Computed values

formula; symmetry; method; calculated band gap [eV]
ILa5Pb3; P63/mcm; r2SCAN; 0.00